Calculations on Sc2InGa2N5 (space group Immm) (on the lattice of Sc2InAl2N5) with DFT (PBEsol) yield an electron band mass of 0.52 mₑ.
With DFT (PBE), we obtain for strontium aluminum tantalate (space group P4/mmm, #123) (+1.2% [001]/[100] shear strain) (remark: doubtful) an electron band mass of 0.42 mₑ.
With rev-vdW-DF2, we obtain for Ca4P2O (space group I4/mmm) (+2.25% biaxial strain in the (110) plane, other dimensions held) an electron band mass of 0.28 mₑ.
Calculations on Sn3TeSe3S2 (space group R3, #146) with r2SCAN meta-GGA yield an electron band mass of 0.40 mₑ.
Calculations on a freestanding sheet of TiPt2S2Se4 (uniaxial Δa/a_0 = -2%, with a the shortest lattice vector) with GFN1-xTB (tight binding) (remark: doubtful) yield an electron band mass of 6.90 mₑ.
With DFT (PBEsol), we obtain for Sc4Al3N7 (space group Immm, #71) (remark: doubtful) an electron band mass of 0.39 mₑ.
Calculations on RbIF2 (space group R-3m, #166) with DFT (PBEsol) yield an electron band mass of 1.41 mₑ.
With DFT (PBE), we obtain for LiBiHf2O6 (space group C2/m, #12) (under biaxial strain of +0.8% in the (001) plane) an electron band mass of 1.57 mₑ.
With DFT (PBE), we obtain for GeZr2TiO8 (space group P-4m2, #115) an electron band mass of 0.40 mₑ.
With DFT-LDA, we obtain for ScZnAlO4 (space group R3m, #160) (remark: doubtful) an electron band mass of 0.72 mₑ.
With DFT-LDA, we obtain for SnSi2O6 (space group C222, #21) an electron band mass of 1.75 mₑ.
With DFT (PBE), we obtain for BaSrCaMgSi2O8 (space group P3m1) (+3% uniaxial strain along [0001]) an electron band mass of 0.41 mₑ.
With vdW-DF2, we obtain for SnMgS2 (space group P-6m2, #187) an electron band mass of 0.28 mₑ.
With r2SCAN+D4, we obtain for CuTe2I (space group P2_1/c, #14) an electron band mass of 0.56 mₑ.
With DFT (PBEsol), we obtain for LuSi2TaO8 (space group I-4, #82) (remark: doubtful: the k-points may have missed a band edge, or a crossing of bands) an electron band mass of 3.75 mₑ.
With DFT (PBE), we obtain for ordered Hg0.2Cd0.4Zn0.4S (space group R3m, #160) an electron band mass of 0.10 mₑ.
Calculations on Y4N3F3 (space group C2, #5) with DFT (PBEsol) yield an electron band mass of 0.57 mₑ.
Calculations on SnSi2Ge3 (space group Cm, #8) (ordered Cm structure) with r2SCAN meta-GGA (remark: doubtful) yield an electron band mass of 0.09 mₑ.
Calculations on ordered Si0.5Ge1.5N2O (space group P1, #1) (ε = +1.6% along [010], all other strain components zero) with DFT (PBE) yield an electron band mass of 0.36 mₑ.
Calculations on Mg2Zn3O5 (space group Imm2) with PW91 yield an electron band mass of 0.25 mₑ.
With DFT (PBEsol), we obtain for ordered AlIn0.5Ga0.5O3 (space group R3, #146) (fixed Sc2InGaO6 cell) an electron band mass of 0.21 mₑ.
Calculations on ordered PbS0.5Se0.25Te0.25 (space group Pm, #6) with r2SCAN+rVV10 yield an electron band mass of 0.46 mₑ.
With PBE+D3(BJ), we obtain for calcium carbonate (space group Pnma, #62) (under biaxial strain of -1% in the (010) plane) an electron band mass of 1.39 mₑ.
Calculations on ordered Mg0.25Cd0.25Zn0.5O (space group P3m1, #156) (under biaxial strain of -1.5% in the (0001) plane) with DFT-LDA (remark: doubtful: the gap is so narrow that the bands may be inverted) yield an electron band mass of 0.11 mₑ.